DFT results

| compound | case | method | remark | result |
|---|---|---|---|---|
| SiMe3(NMe2) adsorbed on α-cristobalite SiO2(101) with 4.9 Si-CH3 per nm² | coverage 0.61 per nm², intact | r²SCAN+rVV10 | - | shortest nonbonded N···H distance between adsorbate N and surface H 2.30 Å |
| model 2 of the SiO2/Si(110) interface | O atom (bonded to 2 Si at 1.64 Å with an angle of 128°; 3.6 Å from the defect's centre; 3.1 Å into the amorphous SiO2 from the interface) at a Si dangling bond (backed by three O) (charge 0; spin moment 1 μB; 3.5 Å into the amorphous SiO2 from the interface) in a stack | r²SCAN ΔSCF on HSE06 geometries | atoms' shifts narrowly missed their lab check; one small model of the interface; the mean of any spin-split line | O 1s core-electron binding energy shift (ΔCEBE), zeroed at the interior average of the amorphous SiO2 film without the defect -0.13 eV |
| amorphous Si3N4 surface with 4.3 NH2 nm⁻² and 4.3 NH nm⁻² | reaction benzotriazole → C6H4N3* + H* (by N-H scission, opening one of the surface's Si-N bonds), 1.16 nm² cell, gas at 10 Pa | transition-state theory on r²SCAN+rVV10 | this method missed its lab check on sticking probabilities; its edge-sharing tetrahedra may be unusually reactive; one patch of a glass that a learned potential made; the slab has a lower form; with estimated vibrations | log10 of the frequency factor for reaction of the adsorbed molecule in s⁻¹ at 250 °C 12.9; log10[k(250 °C)/s⁻¹] for the adsorbed precursor state reacting 9.1 |
| reaction intermediate for Si–O bond cleavage by NH2O⁻ in the SiO2 cluster model Si(OH)3-OSiH3 in aqueous solution | 3 further explicit waters, etchant at 1 mol/L, associative path; at this point: adduct | ωB97M-V/SMD//B3LYP-D4 | - | WBI of the Si–O bond to the leaving group 0.56; intrinsic atomic orbital (IAO) charge on the Si center 1.85 e; charge of the departing O atom in the intrinsic atomic orbital basis -1.04 e |